| Formula | Case | Method | Remark | ²⁷Al isotropic hyperfine coupling constant [MHz] | b(²⁷Al) = (A$_{∥}$ − A$_{iso}$)/2 [MHz] |
|---|---|---|---|---|---|
| AlN | aluminum-site gold, charge +2, spin 1, about C3v symmetry, nucleus: Al with 4 N at 1.86 to 1.89 Å, 1.89 Å from the atom with the most spin, mean of 6 alike | DD-PBE0 on HSE06 geometries | the isotropic part lacks core polarization | -5.78 | 0.82 |